{"formula": "Ga₄PAsSb₂", "sg": "P1", "case": "46% unlike-species pairs, Cm ordering", "xc": "SevenNet-l3i5 (machine-learned potential)", "V/N [Å^3/atom]": 25.6}
{"formula": "BaPbZr2O6", "sg": "Pmm2", "case": "-3% biaxial strain in the (010) plane", "xc": "PET-OMat-S+D3(BJ) (machine-learned potential)", "V/N [Å^3/atom]": 14.2}